formula & case & method & remark & result \\
\hline
the transition state of the gas-phase silylation Cu(dmap)2 + SiH4 → Cu(SiH3)(dmap) + Hdmap & doublet path; Hdmap: 1-dimethylamino-2-propanol, dmap: 1-dimethylamino-2-propoxide & ωB97X-D3(BJ) & - & H-O distance (forming bond) 1.16 Å; H-O Mayer bond order (forming bond) 0.47 \\
transition state of the gas-phase reaction Ru(C2H5)Cp(CO) + B(OH)(OSiH3)2 → RuH(OB(OSiH3)2)(C2H5)Cp(CO) & singlet path; second reactant: a molecular model of boron's hydroxyl; surface modeled: silica & ωB97X-D3(BJ) & - & H-O distance (breaking bond) 1.40 Å; H-O Mayer bond order (breaking bond) 0.25; Ru-H distance (forming bond) 1.61 Å; Ru-H Mayer bond order (forming bond) 0.61; Ru-O distance (forming bond) 2.15 Å; Ru-O Mayer bond order (forming bond) 0.33 \\
gas-phase reaction CH3C(O)OH + cyclo[OSiH2OSiH2] → CH3C(O)OSiH2OSiH2OH & second reactant: a molecular model of a siloxane ring of two Si; surface modeled: silica & ωB97X-D3(BJ) & - & H-O distance (broken bond, in the product) 2.12 Å; H-O Mayer bond order (broken bond, in the product) 0.00 \\
gas-phase reaction MoCp2 + SiH3OH → MoH(OSiH3)Cp2 & second reactant: a molecular model of a lone silanol, in its smallest model; surface modeled: silica & ωB97X-D3(BJ) & - & H-O distance (broken bond, in the product) 2.45 Å; H-O Mayer bond order (broken bond, in the product) 0.00; Mo-H distance (new bond in the product) 1.66 Å; Mo-H Mayer bond order (new bond in the product) 0.82; Mo-O distance (new bond in the product) 2.07 Å; Mo-O Mayer bond order (new bond in the product) 0.66 \\
the transition state of the gas-phase protolysis Ni(acac)2 + N2H4 → Ni(NH2NH)(acac) + Hacac & singlet path, step 2 of 2; Hacac: acetylacetone (enol), acac: acetylacetonate & ωB97X-V & spin-contaminated & H-O distance (bond that the reaction forms) 1.24 Å; H-O Mayer bond order (bond that the reaction forms) 0.52 \\
prereactive complex for MoO$_{2}$Br$_{2}$(g) + Si(OH)(CH$_{3}$)(OSiH$_{3}$)$_{2}$(g) → MoO(OSi(CH$_{3}$)(OSiH$_{3}$)$_{2}$)(OH)Br$_{2}$(g) & singlet; second reactant: a molecular model of a silanol beside a methyl; surface modeled: a low-k organosilicate & ωB97X-D3(BJ) & - & H-O distance (bond that the reaction breaks) 0.97 Å; H-O Mayer bond order (bond that the reaction breaks) 0.90; Mo-O distance (bond that the reaction forms) 2.40 Å; Mo-O Mayer bond order (bond that the reaction forms) 0.23; H-O distance (bond that the reaction forms) 3.37 Å; H-O Mayer bond order (bond that the reaction forms) 0.00 \\
the reactant complex of the gas-phase reaction CH3C(O)OH + cyclo[OSiH2OSiH2] → CH3C(O)OSiH2OSiH2OH & singlet; second reactant: a molecular model of a siloxane ring of two Si; surface modeled: silica & ωB97X-D3(BJ) & - & H-O distance (bond that the reaction breaks) 1.01 Å; H-O Mayer bond order (bond that the reaction breaks) 0.90; Si-O distance (bond that the reaction breaks) 1.72 Å; Si-O Mayer bond order (bond that the reaction breaks) 0.89; H-O distance (bond that the reaction forms) 1.59 Å; H-O Mayer bond order (bond that the reaction forms) 0.14 \\
activated complex of the gas-phase reaction in which SiH$_{4}$ silylates Hf(CH$_{3}$O)$_{4}$ to yield Hf(CH$_{3}$O)$_{3}$(SiH$_{3}$) and CH$_{3}$OH & along the singlet reaction coordinate & ωB97X-D3(BJ) & - & H-O distance (forming bond) 1.16 Å; H-O Mayer bond order (forming bond) 0.49 \\